Calculated properties

| crystal | symmetry | functional | shear modulus [GPa] | Young's modulus (Y) [GPa] |
|---|---|---|---|---|
| CuMg$_{2}$AlSe$_{4}$ | Pmn2$_{1}$ | r²SCAN | 21 | 57 |
| Pt8Te | I4/mmm | r²SCAN | 46 | 130 |